First-principles data

r²SCAN with semicore states predicts that an O atom (bonded to 2 In, 1 Ga and 1 Zn at 1.87 to 2.46 Å) in amorphous InGaZnO4 of low density (4.75 g/cm³) (defect-free, quenched sample 3) (remark: such values missed their lab check; a learned potential made the glass) has a ¹⁷O quadrupole coupling C_Q (eQV_zz/h) of 4.01 MHz.